HSE06+BSE gives 1T-tin(IV) sulfide (uniaxial [11-20] strain of -0.8%) a binding energy of the first direct exciton of 0.321 eV. PET-OMAD-S (machine-learned potential) gives RhSi2 (Fm-3m) a K_0 of 165 GPa.